- L12 AlTi3: PET-OMAD-S (machine-learned potential) (remark: without LO-TO splitting) ω_max(Γ) 300 cm⁻¹
- HfMnRu2 in P4/mmm: PBEsol (remark: without LO-TO splitting) ω_max(Γ) 238 cm⁻¹
- monoclinic As2BaGeO8 in C2/m, no. 12: SevenNet-l3i5+D3(BJ) (machine-learned potential) (remark: without LO-TO splitting) ω_max(Γ) 882 cm⁻¹
- monoclinic CaKO4RbSn in P2/m, no. 10, +3% biaxial strain in the (001) plane: r2SCAN (remark: without LO-TO splitting) ω_max(Γ) 514 cm⁻¹
- ZrGe2O6 in P-31m, +2.25% shear strain between [11-20] and [0001]: r2SCAN (remark: without LO-TO splitting) ω_max(Γ) 772 cm⁻¹
- orthorhombic Ba4SeTe3 in Cmmm, no. 65, +0.8% biaxial strain in the (001) plane: r2SCAN (remark: without LO-TO splitting) ω_max(Γ) 120 cm⁻¹
- monoclinic Bi2Mg2O7 in C2/m, no. 12, on the lattice of Mg2V2O7: PBEsol (remark: without LO-TO splitting) ω_max(Γ) 994 cm⁻¹
- hexagonal NbZr2 in P6/mmm, no. 191, on the lattice of HfZr2: PBEsol (remark: without LO-TO splitting) ω_max(Γ) 154 cm⁻¹
- tetragonal Rb4SSe in P4/mmm, no. 123, +1% biaxial strain in the (001) plane: r2SCAN (remark: without LO-TO splitting) ω_max(Γ) 154 cm⁻¹
- tetragonal Ir2RhV in P4/mmm, no. 123, +1% biaxial strain in the (110) plane: PBEsol (remark: without LO-TO splitting) ω_max(Γ) 215 cm⁻¹
- cubic AuCu4Pd in F-43m, no. 216: PBEsol (remark: without LO-TO splitting) ω_max(Γ) 368 cm⁻¹
- hexagonal AlNbNi6 in P-6m2, no. 187: SevenNet-l3i5 (machine-learned potential) (remark: without LO-TO splitting) ω_max(Γ) 292 cm⁻¹